Compound; Space group; Case; Functional; Remark; Result
RbNaNb2O6; Pm; -; DFT (r2SCAN); -; enthalpy of formation -2.71 eV atom⁻¹
K₃Tl₃As₂; Cmmm; -; DFT (r2SCAN); -; mean atomic volume 35.4 Å3/atom
KAcO₂; I4₁/amd; -; r2SCAN, of the electrons alone, at long wavelengths; -; "n 1.871; double refraction 0.032"
Ta6NbGe; I212121; -; DFT (r2SCAN); -; theoretical energy band gap 0.00 eV
LiZrRuRh; F4̄3m; -; r2SCAN+rVV10; -; "width of the energy window where the principal components of Re ε differ in sign 0.00 eV; C* 17; L* 76; a* (CIE 1976 L*a*b*) 17; b* (yellowness/blueness) -1; minimum plasma energy over polarizations 5.42 eV"
LaIO4; Cc; -; r2SCAN+rVV10; -; net magnetization 0.00 μB per atom
Ga₅GeP₃S; C222₁; -; DFT (r2SCAN); without LO-TO splitting; highest-frequency Γ mode without LO–TO splitting 378 cm-1
NaAsSe₂; Cc; -; at 0 K, r2SCAN+rVV10; -; "largest linear electro-optic coefficient at constant strain 20.21 pm/V; max. n³r^S 454.9 pm/V; maximum clamped electro-optic figure of merit n³r/ε (ε along the field) 39.14 pm/V"
YBi(PO₄)₂; I4̄m2; -; DFT (r2SCAN); -; mean atomic volume 12.5 Å3/atom
KCu2S2; I4/mmm; -; DFT (r2SCAN); -; "transparency bandwidth above the lowest plasmon energy 0.47 eV; width of the energy window where the principal components of Re ε differ in sign 0.08 eV; C* 35; L* 54; a* (CIE 1976 L*a*b*) -20; b* (yellowness/blueness) 29"
TiMo₅P₂; I222; -; DFT (r2SCAN); -; net magnetization 0.00 μB per atom
PtThSe; P4/nmm; -; anisotropic Eliashberg theory in PBEsol; -; superconducting critical temperature Tc (anisotropic Migdal–Eliashberg) 0.0 K
YBiO₂Se; I4mm; -; DFT (r2SCAN); -; "optical permittivity ε_opt 7.61; lowest optical phonon frequency at Γ 69 cm-1; highest Γ-point phonon frequency including LO–TO splitting 549 cm-1; mean infrared-active phonon frequency 82 cm-1"
LuOI; P4/nmm; -; hybrid DFT (HSE06); -; theoretical energy band gap 4.22 eV
Sc₂MgTl; Fm3̄m; -; DFT-PBEsol; -; mean atomic volume 21.9 Å3/atom
EuS₂; I4/mcm; -; DFT (r2SCAN); -; enthalpy of formation -1.62 eV atom⁻¹
CaPt₂Al₂; P4/nmm; -; r2SCAN, for the best-conducting or the mean polarisation; -; lowest plasmon excitation energy (polarization-averaged or polarized along the best-conducting direction) 14.34 eV
MgAl₂Ge₂; P3̄m1; element: Ge; PBEsol, harmonic; -; "minimum PBEsol ω_opt at Γ (< 0 if imaginary) 92 cm-1; PBEsol wavenumber of the highest mode at q = 0 with no LO-TO correction 311 cm-1; lowest cell-doubling zone-boundary phonon frequency from PBEsol (imaginary frequencies given as negative) 34 cm-1; PBEsol minimum phonon frequency ω_min (negative if imaginary, otherwise set to 0) 0 cm-1; PBEsol highest phonon frequency ω_max 343 cm-1; centroid of the PBEsol phonon density of states 190 cm-1"
Li₂BeCl₄; I4̄2m; -; DFT (r2SCAN); -; mean atomic volume 21.8 Å3/atom
Ru₂PdBe₂; I4/mmm; -; anisotropic Eliashberg theory in PBEsol; -; superconducting critical temperature Tc (anisotropic Migdal–Eliashberg) 1.6 K
LiGaBr₄; I4̄; -; r2SCAN+rVV10; -; enthalpy of formation -1.21 eV atom⁻¹
AcAl₃S₆; R3; -; time-dependent LDA; -; main peak position of the TDDFT energy-loss function 19.7 eV
LaTh2; P4/nmm; -; DFT (r2SCAN); -; mean atomic volume 33.5 Å3/atom
LaCuZnP2; P3m1; -; DFT-PBE; -; mean atomic volume 19.5 Å3/atom
LaNi₂Sb₂; P4/nmm; -; DFT (r2SCAN); -; "ω_max(Γ) without LO-TO splitting 220 cm-1; frequency of the lowest-lying optical mode -19 cm-1"
NaBa₃SiSb; Pmn2₁; -; r2SCAN+rVV10; -; theoretical Kane energy EP of the lowest direct interband transition 0.77 eV
Cs2AgBiCl6 double perovskite; Fm-3m; -; an optimally tuned hybrid (PBE-based, with a spin-orbit correction); -; theoretical band gap indirectness (E_dir − Eg) from the optimally tuned hybrid 0.51 eV
As2O2S; Pmn21; -; the learned potential PET-MAD, at its own relaxed structure and not DFT's; -; "volume per atom (ML potential) 20.42 Å3/atom; MLIP formation energy -0.885 eV atom⁻¹; ΔE above competing phases (ML potential) 59 meV/atom"
LiScS2; R-3m; -; r2SCAN+rVV10; -; "lowest optical phonon frequency at Γ 192 cm-1; highest Γ-point phonon frequency including LO–TO splitting 409 cm-1"
PoS2; R-3m; -; r2SCAN+D4; -; net magnetization 0.00 μB per atom
BaAg₂GeS₄; I4̄2m; -; DFT (r2SCAN); -; static dielectric constant κ 10.6
Nb₂CO₇; Amm2; -; DFT (r2SCAN); -; "theoretical density 3.71 g cm⁻³; signed distance to the hull of all other phases (positive above) 97 meV/atom; energy of cohesion 6.37 eV atom⁻¹"